Simulation summary

Q: What does r2SCAN give for Se<sub>7</sub>Y<sub>4</sub>Zn (Cm)?
A: The hole conductivity effective mass (directional harmonic mean) is 0.515 mₑ.

Q: What does PBEsol give for Mg<sub>2</sub>O<sub>8</sub>PbSnZn<sub>2</sub> (C2/m) (remark: doubtful)?
A: The hole conductivity effective mass (directional harmonic mean) is 1.214 mₑ.

Q: What does TASK give for AsKSr (F-43m) (remark: doubtful)?
A: The hole conductivity effective mass (directional harmonic mean) is 1.695 mₑ.

Task: estimate the AK13 result for O<sub>16</sub>TaV<sub>3</sub>Zn<sub>6</sub> (Cm) (remark: doubtful).
Answer: hole conductivity effective mass (directional harmonic mean) 2.206 mₑ